Task: estimate the r²SCAN result for substitutional Mg on the Pd site in amorphous Pd₈₀Si₂₀ (site average) (remark: not checked against measurements; a learned potential made the glass; only 1 site gave a value; sites were chosen for an easy hop of the host's atom).
Answer: barrier to jump into a neighbouring Pd vacancy 0.17 eV